Calculated properties

H-terminated Si(100)-(2×1) (one H per dimer atom), recoil ejection of SiH from the surface, kick 50° from the outward normal at a random open azimuth to the whole SiH group, which has 3 Si-Si bonds to the surface and whose Si lies 1.39 Å below the highest atom, 1.18 nm² cell at 0 K by r2SCAN -> mean length of its Si-Si bonds to the surface (before the kick) 2.38 Å, Si-H bond length within the group (before the kick) 1.49 Å, total Bader charge of the group (before the kick) -0.01 e